Relaxed structures from a DFT study of Si on Ga's site near the interface of Si3N4 on the polar faces of GaN

They can include metastable forms and reference structures, such as a clean host or a free molecule. Learned potentials proposed many of the starting structures, and made any amorphous part.

A periodic cell (Ga149H42N292Si101, charge +1), relaxed in HSE06:
584
Lattice="11.0371 11.4701 0 -11.9201 11.4701 0 -0.2932 -0.2245 23.9293" pbc="T T T"
H -4.245 10.303 0.022
H 7.232 10.29 0.019
N -1.765 12.702 0.442
N -1.298 1.244 0.458
N 0.034 6.621 0.537
N -0.412 18.097 0.539
N -2.27 4.405 0.695
N -2.74 15.873 0.681
N 2.173 8.806 0.831
N -0.939 9.629 0.783
N -7.18 11.103 0.786
N 4.301 11.076 0.773
N -10.232 11.898 0.841
N -4.954 13.442 0.815
N 6.559 13.43 0.816
N 3.4 14.179 0.836
N 0.323 15.03 0.832
N 5.7 16.446 0.765
N -5.793 16.453 0.76
N 1.726 20.326 0.831
N -1.385 21.105 0.784
N 0.913 3.616 0.877
N -3.174 7.355 0.926
N 5.234 8.037 0.892
N -6.215 8.081 0.895
N 1.245 11.885 0.855
N -8.197 14.296 0.868
N 2.618 17.243 0.882
N -3.62 18.825 0.922
N 3.01 5.615 1.004
N -4.064 10.405 1.009
N 7.409 10.389 1.007
Ga -3.19 13.968 1.246
Ga -2.247 10.97 1.315
Ga 9.225 10.964 1.319
Ga 8.298 13.968 1.264
Ga -1.787 19.306 1.348
Ga 0.415 1.666 1.37
Ga -0.511 4.885 1.421
Ga 4.75 6.223 1.427
Ga 1.761 6.997 1.381
Ga -1.351 7.841 1.351
Ga 0.844 10.163 1.388
Ga 6.086 11.735 1.449
Ga 2.933 12.367 1.449
Ga -0.037 13.142 1.355
Ga 5.251 14.638 1.409
Ga -6.229 14.663 1.42
Ga -0.967 16.339 1.412
Ga 4.315 17.729 1.415
Ga 1.34 18.495 1.365
Ga 0.397 21.643 1.385
Si 2.576 4.06 1.493
Ga -3.628 5.559 1.462
Ga -7.564 9.337 1.493
Ga 3.913 9.331 1.49
Ga -5.391 11.74 1.456
Ga -8.557 12.364 1.455
Ga 2.143 15.549 1.465
Ga -4.068 17.032 1.456
Ga -4.481 8.615 1.56
Ga 6.984 8.599 1.554
N 0.351 1.732 3.332
N 2.558 3.97 3.263
N -0.508 4.825 3.334
N 1.69 7.074 3.347
N -1.373 7.839 3.31
N -2.26 10.933 3.294
N 9.214 10.931 3.296
N -0.088 13.206 3.332
N -3.129 13.971 3.263
N 8.356 13.971 3.274
N -0.956 16.297 3.333
N 1.247 18.556 3.35
N -1.818 19.311 3.309
N -3.602 5.546 3.38
N 4.804 6.303 3.378
N -7.571 9.36 3.41
N 3.906 9.355 3.406
N 0.814 10.11 3.359
N -5.389 11.663 3.404
N 6.088 11.659 3.4
N -8.448 12.412 3.395
N 3.032 12.411 3.4
N -6.275 14.731 3.367
N 5.212 14.726 3.368
N 2.127 15.466 3.406
N -4.05 17.015 3.375
N 4.375 17.783 3.384
N 0.37 21.589 3.357
N -4.477 8.61 3.463
N 6.993 8.601 3.457
Ga 0.784 3.494 3.984
Ga -2.274 4.263 3.985
Ga 3.019 5.797 3.966
Ga -0.06 6.598 4.022
Ga -3.131 7.332 4.02
Ga 2.121 8.856 4.022
Ga -0.951 9.643 3.977
Ga -4.022 10.423 4.009
Ga 7.449 10.418 4.006
Ga -10.241 11.907 3.99
Ga 1.239 11.915 3.981
Ga -1.83 12.703 3.988
Ga 9.64 12.696 3.994
Ga -4.906 13.46 3.959
Ga 6.566 13.46 3.959
Ga -8.014 14.184 4.016
Ga 3.458 14.199 4.027
Ga 0.36 14.974 3.995
Ga -2.709 15.733 3.979
Ga -5.814 16.498 4.025
Ga 5.659 16.495 4.021
Ga 2.582 17.271 3.979
Ga -0.495 18.065 4.015
Ga -3.571 18.801 4.016
Ga 1.678 20.324 4.021
Ga -1.393 21.109 3.976
Ga -6.25 8.078 4.059
Ga 5.224 8.079 4.057
Ga -7.133 11.147 4.057
Ga 4.34 11.153 4.055
N 0.817 3.507 5.927
N -2.262 4.269 5.932
N 3.015 5.783 5.919
N -0.952 9.641 5.933
N -4.917 13.454 5.926
N 6.565 13.451 5.928
N 0.365 14.975 5.95
N -2.708 15.74 5.929
N 2.58 17.27 5.944
N -1.394 21.112 5.933
N -1.386 1.218 5.952
N -0.068 6.576 5.959
N -3.137 7.339 5.958
N -6.253 8.092 5.991
N 5.221 8.085 5.986
N -9.35 8.87 5.967
N 2.129 8.863 5.965
N -4.026 10.41 5.958
N 7.451 10.406 5.955
N -7.138 11.157 5.995
N 4.341 11.151 5.996
N -10.234 11.922 5.955
N 1.244 11.919 5.954
N -1.831 12.689 5.951
N -8.029 14.214 5.953
N 3.459 14.206 5.976
N -5.808 16.498 5.958
N 5.674 16.498 5.961
N -0.51 18.047 5.96
N -3.58 18.809 5.954
Ga 0.378 1.725 6.618
Ga -2.719 2.487 6.586
Ga 2.574 4.015 6.606
Ga -0.499 4.782 6.587
Ga -3.596 5.548 6.566
Ga 4.779 6.291 6.595
Ga 1.71 7.075 6.589
Ga -1.379 7.874 6.604
Ga -4.477 8.621 6.58
Ga 7.001 8.617 6.578
Ga -7.586 9.365 6.613
Ga 3.892 9.365 6.612
Ga -10.673 10.143 6.62
Ga 0.807 10.145 6.618
Ga -2.264 10.907 6.611
Ga 9.213 10.904 6.61
Ga -5.361 11.674 6.599
Ga 6.116 11.673 6.599
Ga -8.477 12.43 6.618
Ga 3.002 12.43 6.62
Ga -0.063 13.196 6.62
Ga -3.159 13.959 6.585
Ga -6.25 14.709 6.588
Ga 5.23 14.708 6.592
Ga 2.134 15.489 6.598
Ga -0.941 16.253 6.59
Ga -4.035 17.018 6.565
Ga 4.341 17.765 6.6
Ga 1.269 18.549 6.593
Ga -1.819 19.341 6.601
N -2.721 2.493 8.536
N -0.486 4.784 8.535
N -3.599 5.561 8.501
N -6.691 6.285 8.546
N 4.782 6.282 8.538
N 1.718 7.079 8.528
N -1.371 7.898 8.55
N -4.483 8.624 8.521
N 6.993 8.622 8.519
N 3.89 9.351 8.549
N -3.164 13.964 8.535
N -6.259 14.702 8.535
N 5.224 14.703 8.542
N -0.931 16.257 8.54
N -4.044 17.031 8.499
N 1.274 18.554 8.534
N -1.814 19.37 8.549
N 0.387 1.726 8.586
N 2.576 4.014 8.553
N -7.588 9.354 8.55
N -10.665 10.144 8.587
N 0.815 10.141 8.586
N -2.266 10.905 8.57
N 9.212 10.905 8.569
N -5.374 11.662 8.558
N 6.105 11.66 8.558
N -8.475 12.434 8.569
N 3.003 12.431 8.573
N -0.055 13.194 8.591
N 2.135 15.485 8.555
Ga -2.274 4.296 9.128
Ga -0.055 6.595 9.138
Ga -3.146 7.35 9.123
Ga -6.246 8.078 9.142
Ga 5.231 8.076 9.14
Ga -2.716 15.767 9.129
Ga -0.497 18.067 9.139
Ga -3.588 18.82 9.122
Ga -1.394 1.224 9.192
Ga 0.831 3.51 9.242
Ga -5.352 5.013 9.159
Ga 3.012 5.795 9.203
Ga -9.347 8.854 9.221
Ga 2.132 8.853 9.219
Ga -4.037 10.394 9.191
Ga 7.44 10.393 9.189
Ga -7.16 11.137 9.177
Ga 4.318 11.136 9.177
Ga -1.835 12.695 9.193
Ga -4.929 13.446 9.187
Ga 6.549 13.445 9.188
Ga -8.024 14.215 9.218
Ga 3.454 14.216 9.215
Ga 0.391 14.981 9.239
Ga -5.795 16.482 9.156
Ga 2.571 17.266 9.2
Ga -0.934 9.675 9.284
Ga -10.215 11.908 9.277
Ga 1.263 11.907 9.278
Ga -1.376 21.145 9.284
N -3.135 7.373 11.037
N -3.577 18.842 11.035
N -1.415 1.24 11.132
N -2.278 4.336 11.051
N -5.337 4.979 11.109
N 3.005 5.798 11.145
N -0.06 6.63 11.056
N -6.233 8.042 11.078
N 5.245 8.039 11.076
N -7.199 11.088 11.112
N 4.28 11.085 11.112
N -1.858 12.71 11.133
N -2.721 15.806 11.052
N -5.78 16.449 11.106
N 2.564 17.27 11.145
N -0.501 18.101 11.058
N 0.83 3.526 11.234
N -9.334 8.83 11.178
N 2.144 8.827 11.175
N -4.051 10.391 11.16
N 7.428 10.39 11.159
N -4.928 13.429 11.154
N 6.552 13.428 11.155
N -8.025 14.223 11.169
N 3.454 14.223 11.169
N 0.388 14.996 11.234
N -0.926 9.737 11.315
N -10.205 11.893 11.254
N 1.274 11.892 11.256
N -1.368 21.208 11.315
Ga -2.705 2.561 11.698
Ga -0.518 4.864 11.654
Ga -3.607 5.618 11.716
Ga -6.68 6.246 11.709
Ga 4.798 6.245 11.709
Ga -1.389 7.892 11.733
Ga -4.481 8.582 11.707
Ga 6.998 8.581 11.705
Ga -7.549 9.276 11.748
Ga 3.93 9.274 11.746
Ga -5.445 11.625 11.719
Ga 6.034 11.624 11.718
Ga -3.146 14.031 11.698
Ga -0.959 16.334 11.653
Ga -4.048 17.088 11.716
Ga -1.83 19.362 11.733
Ga 0.354 1.708 11.844
Ga 1.673 7.048 11.818
Ga -0.088 13.179 11.843
Ga -6.255 14.683 11.775
Ga 5.224 14.683 11.774
Ga 1.233 18.519 11.818
Ga 2.605 4.048 11.925
Ga -2.351 10.998 11.863
Ga 9.127 10.998 11.862
Ga -8.433 12.427 11.86
Ga 3.046 12.427 11.859
Ga 2.164 15.52 11.923
Ga -10.551 10.101 12.006
Ga 0.928 10.101 12.004
H 0.219 1.519 13.388
H -8.194 12.576 13.442
H 3.292 12.576 13.441
H -0.227 12.988 13.387
N -2.528 2.948 13.549
N -2.973 14.418 13.55
N -0.679 5.194 13.587
N -3.392 5.769 13.631
N -6.46 6.091 13.605
N 5.017 6.088 13.604
N -1.485 7.81 13.63
N -4.497 8.272 13.597
N 6.982 8.27 13.594
N -5.81 11.484 13.555
N 5.668 11.483 13.553
N -1.121 16.665 13.587
N -3.834 17.238 13.63
N -1.927 19.281 13.629
N 1.397 7.128 13.74
N -7.422 8.672 13.743
N 4.057 8.67 13.74
N 0.956 18.601 13.741
N 2.951 4.272 13.804
N 2.51 15.745 13.801
N -2.893 11.468 13.94
N 8.587 11.468 13.938
N -6.343 14.595 13.874
N 5.136 14.596 13.873
H -0.013 4.532 14.01
N -9.914 9.814 13.962
N 1.566 9.812 13.958
H -0.455 16.002 14.009
Si -2.321 4.569 14.079
H -7.215 9.606 14.126
H 4.265 9.604 14.123
H -5.373 14.849 14.09
H 6.105 14.85 14.09
Si -2.762 16.039 14.078
Si -3.08 7.409 14.151
Si -5.985 7.601 14.196
Si 5.495 7.599 14.194
Si -3.521 18.879 14.15
Si -0.221 6.832 14.265
Si -0.662 18.303 14.265
Si -7.367 16.109 14.363
Si 4.112 16.111 14.362
H 0.458 2.656 14.469
Si 2.382 8.335 14.48
H -2.154 10.974 14.488
H 9.325 10.973 14.487
H 0.02 14.126 14.468
Si 1.939 19.807 14.483
Si -4.515 11.18 14.625
Si 6.964 11.181 14.622
Si -6.304 12.808 14.592
Si 5.172 12.807 14.588
Si -3.075 13.186 14.715
Si 8.404 13.186 14.715
N 0.559 3.399 15.163
N 0.119 14.869 15.161
Si 2.18 3.909 15.276
Si -10.577 10.598 15.258
Si 0.902 10.597 15.253
N -4.653 12.844 15.293
N 6.825 12.844 15.289
Si 1.74 15.382 15.274
N -10.39 12.275 15.518
N 1.088 12.274 15.511
N -2.268 4.324 15.745
N -0.8 10.648 15.677
N -2.709 15.793 15.744
N -1.241 22.121 15.682
N -1.371 1.838 15.911
N -5.786 7.648 15.907
N 5.695 7.645 15.905
N -3.012 7.853 15.859
N -4.887 10.175 15.931
N 6.592 10.173 15.926
N -7.255 11.94 15.909
N 4.223 11.939 15.905
N -1.811 13.308 15.909
N -8.55 14.213 15.856
N 2.93 14.214 15.851
N -3.452 19.323 15.857
N -0.39 6.783 16.015
N -0.831 18.255 16.015
N -7.216 16.299 16.095
N 4.263 16.302 16.093
Si -0.861 3.461 16.175
N -8.672 8.044 16.174
N 2.807 8.04 16.17
Si -1.3 14.931 16.173
Si -0.092 0.807 16.284
Si -0.533 12.275 16.281
Si -8.891 12.65 16.287
Si 2.586 12.651 16.281
H -2.434 5.11 16.356
N 1.952 5.252 16.41
Si -4.442 8.586 16.44
Si 7.038 8.586 16.436
H -2.871 16.581 16.355
N 1.511 16.725 16.408
Si -1.673 7.581 16.897
Si -7.1 7.931 16.904
Si 4.379 7.929 16.899
N -10.188 10.028 16.9
N 1.291 10.026 16.893
Si -6.204 10.866 16.92
Si 5.276 10.867 16.916
Si -2.113 19.052 16.897
Si -7.384 14.81 16.99
Si 4.095 14.812 16.986
H -5.509 13.516 17.073
H 5.973 13.52 17.066
Si 3.447 5.393 17.208
Si 0.494 5.751 17.155
Si 3.006 16.865 17.208
Si 0.053 17.222 17.155
Si -0.36 10.197 17.296
Si -0.802 21.67 17.3
N -7.231 9.58 17.53
N 4.249 9.578 17.521
N -0.409 4.216 17.617
Si -8.965 9.165 17.601
Si 2.516 9.165 17.593
N -0.85 15.686 17.615
N -6.231 13.824 17.728
N 5.249 13.824 17.721
H -5.108 17.523 17.848
H -4.669 6.052 17.85
N -1.173 8.912 17.936
N -9.316 12.826 17.937
N 2.154 12.828 17.927
N -1.617 20.386 17.937
N -0.139 0.317 18.007
N -0.581 11.783 18.003
N -2.078 6.434 18.093
N 4.066 6.7 18.102
N -2.516 17.903 18.092
N 3.625 18.171 18.106
N 3.506 4.004 18.214
N -4.396 8.769 18.156
N 7.087 8.769 18.152
N -5.076 11.589 18.181
N 6.407 11.59 18.173
N 3.064 15.476 18.209
H -9.863 12.085 18.346
H 1.601 12.091 18.336
N 0.605 6.747 18.59
H -3.16 13.612 18.646
N 0.166 18.22 18.589
H 8.3 13.62 18.688
Si -3.548 5.995 18.802
Si -3.986 17.465 18.799
Si -4.109 10.36 18.88
Si 7.371 10.363 18.875
Si -9.241 14.201 18.947
Si 2.24 14.2 18.941
N -1.825 2.214 19.128
Si -1.411 3.895 19.052
N -2.265 13.68 19.121
Si -1.853 15.362 19.052
Si -6.009 12.748 19.158
Si 5.466 12.748 19.151
N -3.116 4.432 19.346
N 2.115 8.849 19.33
N -9.365 8.851 19.339
N -3.562 15.899 19.342
Si -1.112 0.687 19.418
Si -0.911 6.517 19.375
Si -1.55 12.155 19.417
Si -1.348 17.985 19.375
N -2.498 10.673 19.497
N 8.98 10.676 19.501
Si -1.366 9.3 19.634
Si -1.809 20.77 19.636
Si -4.978 8.128 19.721
Si 6.509 8.127 19.716
Si 4.28 6.285 19.821
Si 3.837 17.75 19.827
Si 1.607 7.272 19.931
Si 1.165 18.738 19.938
N 1.297 3.038 19.965
N -6.936 11.422 19.977
N 4.544 11.403 19.954
N 0.868 14.502 19.969
N -0.545 4.984 20.085
N 3.383 13.763 20.123
N -0.985 16.45 20.078
N -8.123 13.777 20.156
N -6.493 16.381 20.193
N 4.994 16.376 20.187
N 2.567 5.868 20.272
N -3.978 6.865 20.253
N -1.578 7.778 20.321
N -6.583 7.93 20.278
N 4.902 7.929 20.269
N -4.84 9.757 20.32
N 6.648 9.757 20.316
N 2.126 17.334 20.273
N -4.418 18.331 20.25
N -2.018 19.247 20.319
Si -4.359 4.044 20.442
N -5.528 13.957 20.371
N 5.964 13.95 20.364
Si -4.809 15.521 20.436
N -9.779 11.798 20.519
N 1.706 11.791 20.504
Si 1.131 4.668 20.605
N -0.02 9.892 20.583
Si -9.759 10.07 20.576
Si 1.726 10.066 20.57
Si 0.69 16.13 20.611
N -0.465 21.366 20.586
Si 4.792 9.743 20.797
Si -6.691 9.75 20.807
Si -8.148 12.211 20.826
Si 3.339 12.202 20.799
Si -7.025 14.841 20.765
Si 4.463 14.834 20.758
Si 1.129 1.612 21.046
N -0.487 0.946 21.142
H -0.377 10.703 21.1
N -0.924 12.407 21.136
Si 0.697 13.072 21.051
H -0.825 22.173 21.107
Si -2.786 7.381 21.468
H 0.157 8.234 21.498
Si -3.223 18.845 21.468
H -0.29 19.692 21.502
N 0.701 7.373 21.552
N 0.258 18.835 21.552
N -8.333 9.909 21.673
N 3.148 9.884 21.665
Si -4.212 10.098 21.916
Si 7.273 10.095 21.914
N -3.548 11.755 22.144
N -4.093 4.29 22.183
N 7.947 11.752 22.176
N -4.554 15.774 22.176
N 0.797 4.849 22.325
N -3.277 8.748 22.326
N 8.206 8.743 22.324
N 0.335 16.299 22.322
N -1.927 6.033 22.366
N 5.54 10.148 22.4
N -5.945 10.161 22.408
N -7.403 15.113 22.43
N 4.088 15.097 22.418
N -2.373 17.496 22.361
Si -1.648 1.258 22.516
N 1.676 2.313 22.535
H -4.355 12.306 22.452
H 7.148 12.288 22.53
N -7.859 12.429 22.516
N 3.638 12.404 22.476
Si -2.109 12.729 22.498
N 1.24 13.77 22.538
N -1.796 14.502 22.524
N -1.305 3.044 22.576
H -5.963 6.111 22.567
H 5.494 6.125 22.573
Si -0.165 6.244 22.631
Si -0.607 17.703 22.641
Si -2.49 4.403 22.847
Si -2.945 15.866 22.835
Si -6.124 16.195 22.934
Si 5.359 16.181 22.942
Si -7.423 10.839 22.963
Si 4.058 10.823 22.95
Si -8.517 13.907 23.042
Si 2.992 13.872 23.044
Si -0.057 14.821 23.039
Si 0.417 3.377 23.052
H 1.93 8.593 23.74
H -1.308 9.388 23.694
H 1.488 20.098 23.741
H -1.755 20.861 23.695
H -3.52 7.287 23.847
H -6.468 7.907 23.807
H 4.989 7.871 23.804
H -3.958 18.758 23.842
